First-principles data

With r2SCAN, we obtain for Sr2Mg2P3 in C2/m a net magnetic moment of 0.00 μB per atom.